Simulation summary

Ca₅B₃O₉F (space group Cm, No. 8) (-0.75% uniaxial strain parallel to [010]) was studied in HSE06, where its theoretical smallest direct gap equals 6.059 eV.
ordered Zn₀.₇₅Cd₀.₂₅As₂ (space group P3̄m1, No. 164) was studied in LDA, where its theoretical band gap equals 0.0 eV.
Within r2SCAN0, chalcopyrite copper gallium diselenide is found to have a theoretical smallest direct gap of 2.228 eV. Experiment gives it a band gap of 1.68 eV (chalcopyrite, 300 K).
L12 Pt3Ag (space group Pm-3m) (+1.6% uniaxial strain along [001]) was studied in HSE06, where its density of states within about 0.2 eV of the Fermi level equals 0.643 states/eV per atom, its mean Fermi velocity equals 5.488 10⁵ m/s, its energy relative to the unstrained cell equals 1.614 meV/atom and its uniaxial stress, positive in tension equals 2.002 GPa.
ordered Mg₀.₂₅Zn₀.₂₅Cd₀.₅Te (space group Cm, No. 8) was studied in PET-MAD-S 1.6+D3(BJ) (machine-learned potential), where its shear modulus (Hill average) equals 15.16 GPa, its Young's modulus (Hill average) equals 40.52 GPa, its highest zone-centre vibration of the computed cell equals 271.4 cm⁻¹, its energy of mixing from MgCdTe2 and ZnCdTe2 in the Cm structure equals 3.739 meV/atom, its Poisson's ratio (Hill average) equals 0.337 and its longitudinal speed of sound in a polycrystal equals 3.410 km/s.
Hf₃ZrTi₂N₆ (space group P6̄m2, No. 187) was studied in PBEsol, where its bulk modulus equals 275 GPa.
ordered CdSn₀.₅Si₀.₅Sb₂ (space group I4̄, No. 82) was studied in r2SCAN (remark: doubtful: the gap is so narrow that the bands may be inverted), where its hole mass (harmonic mean over directions) equals 0.054 m_e.
Within r2SCAN, ordered Si₀.₅Sn₀.₅ (space group R3̄m, No. 166) (-0.5% uniaxial strain parallel to [0001]) is found to have a density of states within about 0.2 eV of the Fermi level of 0.182 states/eV per atom and a mean Fermi velocity of 4.484 10⁵ m/s.
Within LDA, ordered ZnS₀.₂₅Se₀.₂₅Te₀.₅ (space group Amm2, No. 38) is found to have a lowest optical phonon at the zone centre (negative if imaginary) of 44.39 cm⁻¹.
Within r2SCAN, ordered In₀.₇₅Ga₀.₂₅P₀.₇₅Sb₀.₂₅ (space group Pmm2, No. 25) is found to have a lowest optical phonon at the zone centre (negative if imaginary) of 45.33 cm⁻¹, a mean lattice thermal conductivity at 300 K of 13.94 W/(m K) and a mean lattice thermal conductivity at 300 K with a single isotope of each element of 14.05 W/(m K).
ordered Cs₀.₅Rb₀.₅H₂N (space group Pm, No. 6) was studied in optPBE-vdW, where its volume equals 17 Å³ per atom.
Within PET-OMat-S (machine-learned potential), NbMoAs₂ (space group Imm2, No. 44) is found to have a lowest optical phonon at the zone centre (negative if imaginary) of 133.7 cm⁻¹.
Within HISS, Pt₃Si (space group I4/mcm, No. 140) is found to have a density of states within about 0.4 eV of the Fermi level of 0.218 states/eV per atom and a highest zone-centre vibration of the computed cell of 408.4 cm⁻¹.
Within r2SCAN, Au₃AsSe₄ (space group P4̄3m, No. 215) is found to have a density of states within about 0.2 eV of the Fermi level of 0.538 states/eV per atom.
ordered In₀.₂₅Ga₀.₇₅P (space group Pm, No. 6) (external pressure of 3 GPa) was studied in HSE06, where its lowest optical phonon at the zone centre (negative if imaginary) equals 59.70 cm⁻¹.
SrSn₃S₄ (space group R3̄m, No. 166) was studied in r2SCAN, where its energy of formation equals -0.9 eV per atom.